monoclinic LiInP$_{2}$O$_{7}$ (lithium indium diphosphate) (space group P2$_{1}$)
functional: r2SCAN meta-GGA
net magnetic moment μ: 0.00 μB per atom

tetragonal BaCuSb$_{2}$ (space group P4/nmm)
functional: r²SCAN+rVV10
net magnetic moment μ: 0.00 μB per atom

tetragonal AgCuSe (copper silver selenide) (space group P4/nmm)
functional: r2SCAN meta-GGA
net magnetic moment μ: 0.00 μB per atom

(H3O)LiSO4 (space group P1)
functional: r2SCAN meta-GGA
net magnetic moment μ: 0.00 μB per atom

orthorhombic CaW$_{2}$B$_{6}$ (space group Immm)
functional: r2SCAN meta-GGA
net magnetic moment μ: 0.00 μB per atom

orthorhombic PdSnS (space group Pmn2$_{1}$)
functional: r²SCAN+rVV10
net magnetic moment μ: 0.00 μB per atom

orthorhombic Ba$_{2}$YbPt$_{2}$ (space group Immm)
functional: r2SCAN meta-GGA
remark: the magnetic order is undecided
net magnetic moment μ: 0.00 μB per atom

SnSbTe (space group P-3m1)
functional: DFT (PBEsol)
net magnetic moment μ: 0.00 μB per atom

rhombohedral Li$_{2}$FeTcO$_{6}$ (space group R$\bar{3}$)
functional: r²SCAN+U
net magnetic moment μ: 0.00 μB per atom

RbTaCl6 (space group C2/c)
functional: r²SCAN+rVV10
net magnetic moment μ: 0.00 μB per atom

CuAuI2 (space group Cccm)
functional: r²SCAN+rVV10
net magnetic moment μ: 0.00 μB per atom

monoclinic KNbB$_{2}$O$_{6}$ (space group Cc)
functional: r²SCAN+rVV10
net magnetic moment μ: 0.00 μB per atom